Within DFT (LDA), FeCoGa2 (P4/mmm) (-3.6% uniaxial strain along [110]) is found to have a density of states within about 0.2 eV of the Fermi level of 0.758 states/eV per atom, a mean Fermi velocity of 2.648 10⁵ m/s, a spin polarisation near the Fermi level of -44.89 % and a largest spin moment on one atom of 0.442 μB. Within DFT-PBEsol, rhombohedral Co2AgCu (R3m) is found to have a formation energy of 0.22 eV per atom. monoclinic HfO2 (P21/c) was studied in PBE0, where its calculated band gap equals 6.28 eV. As measured, it has a band gap of 6.0 eV (monoclinic, approximate). Within AM05, pyrite-type palladium diselenide (at 3 GPa) is found to have a density of states within about 0.4 eV of the Fermi level of 0.550 states/eV per atom. A-lanthana (-4.5% biaxial strain in the (11-20) plane) was studied in DFT-PBEsol, where its strain normal to the (11-20) plane equals 4.893 %. Within DFT-PBE, trigonal AlScGaN3 (P3m1) is found to have a volume of 9.9 Å³ per atom. A 2D slab of In3GaSe3S (-1.2% biaxial strain in its plane) was studied in vdW-DF2 (remark: doubtful), where its ionization potential equals 6.06 eV. monoclinic WMoSi4 (C2/m) (-1.5% biaxial strain in the (001) plane) was studied in DFT-PBEsol, where its lattice constant a equals 8.324 Å, its lattice constant b equals 3.150 Å, its lattice constant c equals 6.425 Å, its density equals 8.327 g/cm³, its mean distance to the nearest neighbour equals 2.566 Å and its shortest distance from Mo to its first shell of neighbours equals 2.575 Å. Within DFT-PBE, rhombohedral Ga2CS (R3m) is found to have a calculated band gap of 0.94 eV. Within PBE+SOC, WGe2 (I4/mmm) (+1% biaxial strain in the (100) plane) is found to have a density of states within about 0.2 eV of the Fermi level of 0.294 states/eV per atom and a mean Fermi velocity of 4.605 10⁵ m/s. Within GW (G0W0 from PBE), strontiofluorite (strontium fluoride) is found to have a calculated smallest direct gap of 10.37 eV. monoclinic Ba2CoO3 (C2/c) was studied in PBE+U, where its net magnetic moment equals 0.00 μB per atom.